r2SCAN+rVV10 predicts that Ti4Al3 (space group I4/mmm) has a volumetric mass density of 3.97 g/cc, an energy relative to competing phases of 18 meV/atom, a cohesion energy of 4.80 eV per atom and a density of states at the Fermi energy of 0.71 per eV per atom. DFT (r2SCAN) predicts that the (102) facet of SnSr3S4 (space group Pmmm, #47) has a VBM depth below vacuum of 3.71 eV.